DFT results

Q: What does r²SCAN+rVV10 give for an unsupported 12-cation-layer HfO2 (001) slab cleaved from the tetragonal P42/nmc phase (indexing cell: 3.6 × 3.6 × 5.2 Å, adsorbates: none) (remark: not checked against measurements)?
A: The γ_surf (mean of both faces) is 1.78 J/m2, the relative energy with the bulk monoclinic (P21/c) phase set to zero is 362.9 meV per cation, the ΔE_bulk of the parent phase relative to the m-phase (P21/c) is 127.8 meV per cation and the absolute vacuum-level difference between the two surfaces is 0.00 eV.

Task: estimate the r²SCAN+rVV10 result for a freestanding Hf0.5Zr0.5O2 membrane with (001) faces and 6 cation layers, derived from the antipolar orthorhombic Pbca polymorph (bare slab biaxially strained by -1.5%, Hf and Zr on alternating cation planes, indices based on a 10.0 × 5.2 × 5.1 Å unit cell) (remark: not checked against measurements).
Answer: γ_surf (mean of both faces, relative to the equally strained crystal) 2.13 J/m2, energy relative to the unstrained bulk monoclinic (P21/c) phase 611.5 meV per cation, energy of the bulk counterpart under the same strain above the strain-free bulk P21/c phase 46.1 meV per cation and absolute vacuum-level difference between the two surfaces 0.00 eV

Task: estimate the r²SCAN on r²SCAN+rVV10 geometries result for an unsupported 6-cation-layer ZrO2 (100) slab cleaved from the monoclinic P21/c phase (H2O adsorbed on both faces, 4 per 28 Å² on each) (remark: the same calculation in r2SCAN+rVV10 missed its lab check).
Answer: γ_surf (mean of both faces, relative to the crystal and free H2O at 0 K) -0.86 J/m2 and E_ads per H2O on the clean slab (negative if exothermic) -1.118 eV